{"formula": "SnSiO4", "sg": "Cmmm, No. 65", "case": "+3% [010]/[100] shear strain", "xc": "GLLB-SC", "calculated energy band gap [eV]": 4.51}
{"formula": "Sn3S2Se4", "case": "atomically thin sheet, isotropic in-plane strain of -0.8%", "xc": "HSE06", "calculated energy band gap [eV]": 1.54}
{"formula": "GdVO4", "sg": "I41/amd", "xc": "HSE06", "calculated energy band gap [eV]": 4.30}
{"formula": "HgZnSTe", "sg": "R3m, No. 160", "xc": "PBE0", "calculated energy band gap [eV]": 1.13}
{"formula": "ZrSiC2", "sg": "R3m, No. 160", "case": "+2.4% equibiaxial strain in (0001)", "xc": "HSE06@PBE", "calculated energy band gap [eV]": 1.92}
{"formula": "KLaTi2O6", "sg": "Amm2, No. 38", "xc": "HSE06", "calculated energy band gap [eV]": 3.35}
{"formula": "SrAl2B2Se7", "sg": "R32, No. 155", "xc": "HSE06", "calculated energy band gap [eV]": 2.83}
{"formula": "zirconium(III) bromide", "sg": "P63/mcm, No. 193", "case": "+1.6% equibiaxial strain in (11-20)", "xc": "PBE+D3(BJ)", "calculated energy band gap [eV]": 0.00}
{"formula": "hafnium(IV) oxide", "sg": "Pca21, No. 29", "xc": "B3LYP", "calculated energy band gap [eV]": 6.46, "experimental value": "HfO2 (phase not stated): band gap = 6.0 eV (gate oxide)"}
{"formula": "Mn3Co3S8", "sg": "R-3m, No. 166", "case": "-1.2% equibiaxial strain in (0001)", "xc": "PBE", "calculated energy band gap [eV]": 0.00}
{"formula": "MgZnO2", "sg": "R3m", "case": "-1.5% biaxial strain in the (10-10) plane", "xc": "r2SCAN", "calculated energy band gap [eV]": 2.19, "experimental value": "Mg0.5Zn0.5O (alloy): band gap = 4.5 eV (film, metastable solid solution)"}
{"formula": "LiBaLuTeO6", "sg": "F-43m, No. 216", "case": "fixed LiBaPrTeO6 cell", "xc": "PBE", "calculated energy band gap [eV]": 2.65}